Calculated properties

Within PBE0@PBE, the (010) facet of ordered AlP0.25As0.75 (Cm) (film thickness 6.0 Å) is found to have a theoretical lowest direct bandgap of 2.549 eV. An atomically thin sheet of ordered Mg0.5Zn0.5H2O2 (P2/m) (2-layer slab) was studied in HSE06@PBE, where its theoretical lowest direct bandgap equals 4.548 eV. Si2CN4 (Aea2) was studied in LDA, where its theoretical lowest direct bandgap equals 4.155 eV. A sheet of HfZrSe4 (C2/m) (1 layer) was studied in HSE06@PBE, where its theoretical lowest direct bandgap equals 1.252 eV.